DFT results

Calculations on a surface Hf atom (bonded to 6 O, and to Cl of the adsorbate; 1.6 Å below the adsorbate-free surface's top heavy atom) beside intact adsorbed HfCp2Cl2 on hydroxylated m-HfO2(-111) with terminal and bridging OH coverages of 2.3 and 2.3 nm⁻² (coverage 0.76 per nm²) with r2SCAN ΔSCF on r2SCAN+rVV10 geometries (remark: its lab check passed, but had no case like this; its calibration, in a metal, may not carry over; less sure for a transition metal in a compound) yield a Hf 4f7/2 BE (vs. E_vac of the adsorbate-free surface, one-point calibration to experiment) of 21.47 eV.